The reaction O-SiCl3* + H2O + pyridine → O-SiCl2(OH)* + pyridine·HCl (co-reactant's ligand exchange; following O-H* + SiCl4 → O-SiCl3* + HCl; the grafted Si is bonded to one O of the surface) on low-cristobalite SiO2(101) carrying 4.9 single (Q³) SiOH groups per 100 Å² (slab area 1.63 nm² per cell) was studied in r2SCAN+rVV10, where its d(Si–O) of the new bond in the product equals 1.63 Å.
The etch step (*N)(*O)2Si(OH) + H2O(g) → (*O)2Si(OH)2 + *NH (H2O breaking the Si-N back bond) on non-crystalline Si2N2O with functional groups at areal densities of 1.7 nm⁻² (NH2), 3.4 nm⁻² (OH) and 3.4 nm⁻² (NH) (at the Si atom initially coordinated to three O at 1.62, 1.63 and 1.63 Å and one N at 1.71 Å, breaking the 1.71 Å bond, 1.18 nm² supercell) was studied in r2SCAN+rVV10 (remark: its edge-sharing tetrahedra may be unusually reactive; one patch of a glass that a learned potential made; one site of one small amorphous model; the surface is metastable, as it has a lower form), where its d(Si–O) of the new bond in the product equals 1.65 Å and its d(N–H) of the new bond in the product equals 1.01 Å.